At the r²SCAN level, a Zn atom (bonded to 3 O; to 4 O without the defect; 2.60 Å from the defect) at interstitial H (charge -1; as a hydroxyl; nearest metals Ga at 2.3 Å, Zn at 2.6 Å, Ga at 2.7 Å, Ga at 3.0 Å and In at 3.6 Å) in amorphous InGaZnO4 of low density (5.24 g/cm³) (remark: such values missed their lab check; a learned potential made the glass; metals trap two of the electrons, and in HSE06 such forms are almost never as stable as charge +1) shows a ⁶⁷Zn quadrupolar coupling constant C_Q of 24.8 MHz and an electric field gradient asymmetry parameter of 0.32.